We ran HSE06 ΔSCF on r²SCAN+rVV10 geometries on a W atom (in F5W; bonded to 5 F, and to 2 O of the surface) of the adsorbed product of the step WF6 → WF5* + F* on clean m-HfO2(-111) (adsorbed at a surface density of 0.76 × 10¹⁴ per cm²) (remark: its lab check passed, but had no case like this; its calibration, in a metal, may not carry over; the product may have lower forms; less sure, as electrons probably drifted into a level that the hole pulls down; functionals disagree widely; less sure for a transition metal in a compound) and found that its binding energy Eb of the tungsten 4f7/2 level with respect to the vacuum level of the surface without adsorbates (calibrated to one measured line) is 43.01 eV.
We ran ωB97M-V//ωB97X-D3(BJ) on the gas-phase reaction Hf(CH3O)I3 + CH3OH → Hf(CH3O)2I2 + HI and found that its Eckart tunneling correction factor for the highest transition state at 100 °C is 1.1, its Eckart tunneling correction factor for the highest transition state at 200 °C is 1, its Eckart tunneling correction factor for the highest transition state at 300 °C is 1 and its Eckart tunneling correction factor for the highest transition state at 400 °C is 1.
We ran r²SCAN+rVV10 on the reaction Si-O + H2S → Si-SH + H-O of one molecule with one Si-O bond in porous OSG (SiCOH) network of composition Si27C18O45H54 with three Si atoms for every two methyl groups (TS structure, for one Si–O bond (1.63 Å, Si–O–Si angle 144°) chosen for a low-lying TS, with 3 O and 1 C around the attacked Si and 2 Si around the leaving O) (remark: the glass is a bond-switching model) and found that its interatomic distance from the attacked Si center to the leaving-group O is 1.92 angstrom, its Si–S distance (attacked atom to the molecule's S) is 2.43 angstrom, its separation of the migrating hydrogen from the molecule-derived sulfur is 2.00 angstrom and its distance of the transferred hydrogen atom from the leaving oxygen atom is 1.01 angstrom.
We ran harmonic transition-state theory on rev-vdW-DF2 on the reaction CH3CH2OH* → CH3CH2O* + H* on Ir(111) precovered with 1.9 (MeCp) per nm² (1.61 nm² cell) (remark: this method missed its lab check on clean surfaces' barriers) and found that its log10 k_fwd (s⁻¹) at 200 °C is 7.5, its log10 k_fwd (s⁻¹) at 300 °C is 8.3, its log10 k_fwd (s⁻¹) at 400 °C is 8.9 and its log10(k_rev/s⁻¹) at 300 °C, per site at unit coverages is 8.6.
When substitutional Rh on the Ge site in rutile GeO2 (No. 136) (ground-state configuration in each charge state) is calculated with DD-r²SCAN (remark: the supercell may bias an open shell's anisotropy; not checked against measurements), the lowest principal value of the force dipole tensor at defect charge q = 0 (positive when it dilates the crystal) is 4.3 eV, the intermediate eigenvalue of the elastic dipole tensor in charge state 0 (positive for lattice expansion) is 5.1 eV and the largest principal value of the elastic dipole tensor in charge state 0 (positive for lattice expansion) is 11.5 eV.
We ran r²SCAN + Landauer transport on Ta substituting for Al at the Σ5 (310)[001] symmetric tilt grain boundary in θ-CuAl2 (1.1 solute atoms per nm²) (remark: this method missed its lab check on pure metals' clean boundaries; may include another fault beside the boundary; may not be converged) and found that its excess specific resistance relative to the clean boundary is 0.194 fΩ m², its AR is 0.696 fΩ m², its mean electron reflection probability is 39.2 % and its Landauer G/A is 0.5630 ×10¹⁵ S/m².
When Ti(CH3)Cl3 on the Al-terminated (110) surface of Al3Ti precovered with 10.0 Cl/nm² (simulation cell of 1.4 nm² in the surface plane) is calculated with optB88-vdW//rev-vdW-DF2 (remark: the same calculation in rev-vdW-DF2 missed its lab check on clean surfaces; the surface itself rearranges; an adsorbed state may be short-lived; the layer has a lower arrangement that the search missed; may include a further rebuilding of the surface), the surface binding energy of the adsorbate, Eb (negative if bound) is -0.59 eV.
When substitutional Sn on the As site in cubic GaAs (1 × 10^20 defects per cm^3, each with charge +1 and 2 unpaired electrons, no phonon scattering by free carriers) is calculated with PBEsol (partly with r²SCAN force constants) + T-matrix and Boltzmann transport (remark: the same calculation in r2SCAN missed its lab check on dopants that give free carriers; the defect's scattering is probably a little low; leaves out scattering by the defect's spin or reorientation; rough, as its electronic state depends on the k-points), the kL (T = 300 K, boundary scattering length 20 nm) is 4.69 W/mK, the kL (T = 300 K, boundary scattering length 100 nm) is 8.72 W/mK and the kL (T = 300 K, boundary scattering length 1000 nm) is 14.8 W/mK.
We ran optB88-vdW//rev-vdW-DF2 on H2* → 2 H* on Al-terminated RuAl(100) with 5.6 Cl atoms per nm² preadsorbed (simulation cell of 1.07 nm² in the surface plane) (remark: the same calculation in rev-vdW-DF2 missed its lab check on clean surfaces' barriers; the search may have missed a lower arrangement of the layer) and found that its ETS − EIS, with the adsorbed reactant as initial state is 1.08 eV, its Ea of the reverse step, with the products adsorbed apart as the reference is 1.45 eV, its transition-state energy referenced to the vapour-phase reactant is 0.88 eV and its change in transition-state energy from the clean surface, with both energies relative to the gas is 0.02 eV.
When a complex of substitutional As on the N site and a missing N atom in hexagonal GaN (μ_tot(q = +2) = 1 μB, μ_tot(q = +1) = 0 μB) is calculated with DD-r²SCAN (remark: one charge is never the lowest (negative U)), the mass-weighted lattice relaxation ΔQ between the +2 and +1 charge states is 3.19 amu^½ Å and the maximum displacement of any atom between the q = +2 and q = +1 geometries is 0.23 angstrom.
When the hydrogen–oxygen-vacancy complex in the vicinity of the Si(001)–Si4O5N2 interface (4.7 Å deep in a-Si4O5N2, measured from interface 1) is calculated with HSE06 (remark: one site in one model; this method missed its lab check), the +1/0 CTL with respect to the VBM of Si is 0.49 eV.
When the reaction Si-H* + InMe2(dmp) → Si-InMe(dmp)* + CH4 (ligand exchange on a hydrogen-ended surface; dmp = 3-dimethylaminopropyl) on H-saturated Si(100)-2×1 (two H per dimer, one on each Si) (periodic cell with a 1.18 nm² cross section) is calculated with rev-vdW-DF2//r²SCAN+rVV10 (remark: not checked against measurements), the transition-state energy above the adsorbed reactants is 1.18 eV, the ETS relative to the separated reactants is 0.63 eV and the transition-state energy relative to the adsorbed products is 1.94 eV.
We ran HSE06 on a Ge dangling bond (backed by two O and one Ge) with Sb in place of the Ge near the interface of GeO2 on Ge(001) (model 2) (1.2 Å into the amorphous GeO2 from interface 1) (remark: one site in one model; not checked against measurements) and found that its passivation reaction energy (negative if exothermic) exchanging atoms with rhombohedral Sb and Ge (Fermi level at mid-gap of Ge) is -0.16 eV.
We ran HISS + transition-state theory with r²SCAN prefactors on interstitial H in amorphous In-Ga-Zn oxide (In:Ga:Zn = 1:1:4) (156-atom sample no. 4) (remark: a learned potential made the glass; the activation energy is too high, to judge by measurements) and found that its trap-limited defect diffusivity at 100 °C as log10(D in cm²/s), EF at the CBM, trapping in charge state -1 is -26.5, its trap-limited defect diffusivity at 200 °C as log10(D in cm²/s), EF at the CBM, trapping in charge state -1 is -21.3, its trap-limited defect diffusivity at 300 °C as log10(D in cm²/s), EF at the CBM, trapping in charge state -1 is -17.8 and its trap-limited defect diffusivity at 400 °C as log10(D in cm²/s), EF at the CBM, trapping in charge state -1 is -15.4.
When an O atom (bonded to 4 In at 2.05 to 2.29 Å) in In-Zn-O in the amorphous phase (In:Zn at. ratio 2:1) (defect-free, melt-quenched sample 3) is calculated with LAK on r²SCAN geometries (remark: such values missed their lab check; a learned potential made the glass), the ¹⁷O quadrupole coupling constant (C_Q) is -2.49 MHz.
When a complex of substitutional Mg on the Ga site and substitutional O on the P site in zinc-blende GaP (charge -1, spin 1/2, about Cs symmetry, nucleus: Mg with 1 O at 2.00 Å and 3 P at 2.53 to 2.54 Å, part of the defect, 3.41 Å from the atom with the most spin) is calculated with r²SCAN on HSE06 geometries (remark: the isotropic part lacks core polarization), the isotropic part of the ²⁵Mg hyperfine tensor is -1.50 MHz and the b(²⁵Mg) = (A∥ − a)/2 is -0.37 MHz.
We ran rev-vdW-DF2//r²SCAN+rVV10 on the reaction H2O(g) → O(surface) + H2(g) on (2×1)-reconstructed Si0.5Ge0.5(100) surface with every dimer atom capped by a single Cl, after adsorbing 6.5 × 10¹⁴ O atoms/cm² (lateral cell area of 1.23 nm²) (remark: r2SCAN+rVV10 missed its lab check on metals; a rebuilt layer, which a real surface needn't reach; one random arrangement of the alloy) and found that its mean ΔE_rxn from zero up to this coverage is -1.56 eV.
When a surface C atom (bonded to 3 H, and to C of the adsorbate; 1.6 Å below the adsorbate-free surface's top heavy atom) beside reacted 3-hexyne (turned into C7H13 (with CH3 from the slab, on Si)) on amorphous SiO2 (OSiMe3: 2.1 nm⁻², OH: 2.1 nm⁻²) (adsorbed at a surface density of 0.69 × 10¹⁴ per cm²) is calculated with PBEsol ΔSCF on r²SCAN+rVV10 geometries (remark: its lab check passed, but had no case like this; one small patch, and a learned potential made the glass; the surface is metastable, as it has a lower form; other products may be lower), the binding energy Eb of the carbon 1s level with respect to the vacuum level of the surface without adsorbates (calibrated to one measured line) is 289.28 eV.
We ran PBEsol on the Ta_5 cluster supported on bare rutile TiO2(110) (without surface reaction) (remark: the same calculation in r2SCAN+rVV10 missed its lab check; rests on an intact structure that is metastable against reacting with the surface; depends on the slab's thickness) and found that its heaped or upright form energy, taken relative to the flat-lying form is -1.48 eV.
When a Ga atom (bonded to 4 O at 1.79 to 1.89 Å) in amorphous In-Ga oxide (In:Ga = 3:1) (defect-free, quenched sample 5) is calculated with r²SCAN with semicore states (remark: such values missed their lab check; a learned potential made the glass), the ⁷¹Ga NMR quadrupolar coupling parameter C_Q is -16.2 MHz.
When the gas-phase ligand exchange Nb(CH3O)5 + AlCl3 → Nb(CH3O)4Cl + Al(CH3O)Cl2 is calculated with ωB97M-V//ωB97X-D3(BJ) (remark: not checked against measurements), the ΔH_rxn at 298 K is -19.3 kJ/mol, the Gibbs free energy of reaction at 100 °C and 1 bar is -22.7 kJ/mol, the Gibbs free energy of reaction at 200 °C and 1 bar is -23.4 kJ/mol, the Gibbs free energy of reaction at 300 °C and 1 bar is -24.0 kJ/mol and the Gibbs free energy of reaction at 400 °C and 1 bar is -24.6 kJ/mol.
We ran RPBE on C diffusion along the Σ5 (001) twist grain boundary in bcc Mo (remark: the same calculation in r2SCAN missed its lab check) and found that its E_segr vs the solute in its ground-state site in bulk Mo (<0 = bound) is -2.69 eV.
We ran PBEsol on the band of the skeletal bend at CH bonded to two C and Ru (mixed with the bend of CH bonded to two C and Ru; skeletal bend at Ru bonded to four Al and five C; the higher in wavenumber of 2 such; 2 modes per cell) at the reacting site after the step RuCp2 → Ru(C5H5)* + C5H5* on clean Al(111) surface (lateral cell size 1.1 nm²) (remark: such values missed their lab check in r2SCAN+rVV10; the product may have lower forms) and found that its harmonic vibrational frequency (intensity-weighted average) is 794 cm-1.
We ran HSE06+rVV10 on r²SCAN+rVV10 geometries on one Ta atom on free-standing monolayer 1H-MoTe2 with O in place of one Te of the upper face (remark: the same calculation in r2SCAN+rVV10 missed its lab check) and found that its E_sheet + E_free atom − E_sheet+atom at the most stable site is 7.71 eV and its energy relative to an adatom on the pristine sheet at its deepest site is -5.30 eV.
When the 2H polytype of WSe2 (P63/mmc) with rhenium replacing 12.5% of the tungsten (2.0×10²¹ dopant atoms per cm³) (bulk layered crystal, periodic array of neutral dopants, at the undoped r2SCAN+rVV10 lattice, site symmetry mm2) is calculated with r²SCAN+rVV10 (remark: not checked against measurements; another form is close in energy, and other methods may prefer it), the relative c-axis expansion expected on cell optimization is 0.077 %, the lattice strain perpendicular to the c axis upon cell relaxation is -0.162 %, the ratio of linear lattice strain to dopant concentration, ε/N is -0.41 Å³ and the calculated strain-only band gap change ΔEg on doping is 0.005 eV.
When one CO molecule in TiSi2O6 glass (at rest in the lowest-energy site of one cell, centered 3.12 Å from the nearest atom of the pristine glass, shortest contact C–Ti 2.44 Å) is calculated with r²SCAN+rVV10 (remark: a learned potential made the glass), the total Bader charge of the molecule is 0.01 e, the bond distance within the molecule is 1.134 angstrom, the maximum atomic displacement of the glass is 0.15 angstrom and the strain energy of the glass network is 0.07 eV.
We ran r²SCAN on dissolved Ge in Nb4N3 (I4/mmm) (rich limits set by the pure elements or spontaneous vacancies, ignoring other compounds) (remark: this method missed its lab check) and found that its equilibrium Ea for Nb-vacancy-assisted diffusion from the ground-state site, Nb-rich is 4.83 eV and its equilibrium activation energy for diffusion by the Nb vacancy mechanism, relative to its most stable site (N-rich limit) is 3.20 eV.
We ran optB88-vdW//rev-vdW-DF2 on Co(CH2CHCH2)(CO)3 on the Si-terminated (111) surface of CoSi2 precovered with 8.1 H/nm² (simulation cell of 1.49 nm² in the surface plane) (remark: the same calculation in rev-vdW-DF2 missed its lab check on clean surfaces; the layer has a lower arrangement that the search missed) and found that its surface binding energy of the adsorbate, Eb (negative if bound) is -1.52 eV.
We ran r²SCAN with half a core hole on an O atom (neighbours Ga at 1.89 Å (which has 4 O), Ga at 1.93 Å (4 O), Ga at 1.98 Å (4 O); 2.02 Å from the defect) at an O vacancy (charge +2; the missing O was bonded to 3 Ga; nearest metals Ga at 2.3 Å, Ga at 2.3 Å, Ga at 2.5 Å, Ga at 3.1 Å and Ga at 3.1 Å) in Ga2O3 in the amorphous phase (broadening = 1 eV, energy calibrated to expt. ZnO peak) (remark: not checked against measurements; a learned potential made the glass) and found that its O K-edge XAS peak cross-section (1st of 3 peaks) is 1.20 Mb, its cross section at the 2nd of 3 maxima in the O K-edge NEXAFS is 1.35 Mb and its oxygen K-edge X-ray absorption cross section at peak 3 of 3 is 0.50 Mb.
When the F-43m phase of AlSb with Se-for-Sb substitution at 6.25% of the Sb positions (doping level 1.1×10²¹ cm⁻³) (neutral dopants in a periodic supercell, lattice constants fixed at the undoped r2SCAN+rVV10 values, without SOC) is calculated with LAK on r²SCAN geometries (remark: the same calculation in HSE06 missed its lab check), the optical effective mass of the undoped host in the rigid-band approximation at the same electron concentration is 0.413 m_0 and the rigid-band unscreened plasma energy of the pristine host at equal electron density is 1.89 eV.
We ran r²SCAN on an In atom (bonded to 4 O; to 5 O without the defect; 2.97 Å from the defect) at interstitial H (charge +1; as a hydroxyl; nearest metals Ga at 2.4 Å, Ga at 2.5 Å, Ga at 2.9 Å, In at 3.0 Å and Ga at 3.1 Å) in In-Ga-O in the amorphous phase (In:Ga at. ratio 1:5) (remark: not checked against measurements; a learned potential made the glass; includes a lasting rearrangement of the glass; without the cell's charged background, about 0.2 eV higher per unit of positive charge; with the core hole its sign may differ) and found that its In 1s XPS binding energy shift (initial-state approximation) referenced to the mean of all In sites in the defect-free film is 0.63 eV and its In 1s BE shift (initial state only, same atom, defective minus pristine) is 0.07 eV.
We ran HSE06 on Fe on La's site in hexagonal La2O3 (P-3m1) (net spin 5 μB at charge 0 and 4 μB at charge -1) (remark: such values missed their lab check) and found that its lattice relaxation energy in charge state 0, starting from the relaxed structure of charge state -1 is 1.80 eV and its lattice relaxation energy in charge state -1, starting from the relaxed structure of charge state 0 is 1.31 eV.